{"compound": "La2Y2Lu2O9", "space_group": "P3m1", "system": "+2.4% uniaxial strain along [0001]", "method": "MACE-MPA-0 (machine-learned potential)", "volume [Å³ per atom]": 14.5}